| Crystal | Symmetry | Method | Remark | Net moment [μB/atom] |
|---|---|---|---|---|
| AgNaCsSeCl | #36 | r2SCAN+rVV10 | - | 0.00 |
| Pb2ScHf3N3 | Pmm2 | DFT-r2SCAN | - | 0.00 |
| SnMg₄As₄ | #63 | r2SCAN+rVV10 | - | 0.00 |
| Ta₂Te₂O₁₁ | #2 | DFT-r2SCAN | - | 0.00 |
| TlNa₃Cl₄ | #221 | r2SCAN+rVV10 | - | 0.00 |
| Ta₄Er₃Ho₃B₂₀ | #191 | DFT (LDA) | 4f moments left out | 0.00 |
| Ni₆Ta₇ | #166 | DFT-r2SCAN | - | 0.00 |
| Hg₈MnP₁₄S | #8 | r2SCAN+rVV10 | - | 0.00 |
| Sr₄Ce₄O₁₃ | #6 | r2SCANh | - | 0.00 |
| Pt₃BaSb₂ | #164 | DFT-r2SCAN | - | 0.00 |
| Hf₈ZnCd₃Ca₄O₂₄ | #2 | DFT-r2SCAN | - | 0.00 |
| RuLa₁₅O₁₆Se₄S₈ | #25 | DFT-r2SCAN | - | 0.00 |
| MgV2Mo6S16 | Pnnm | DFT-r2SCAN | - | 0.00 |
| CuH2S4 | C2/m | r2SCAN+rVV10 | - | 0.00 |
| In₂La₄Se₇ | #11 | r2SCAN+rVV10 | - | 0.00 |
| Zn₄Ir₂Ni₃GeSb | #156 | DFT-r2SCAN | the magnetic order is undecided | 0.09 |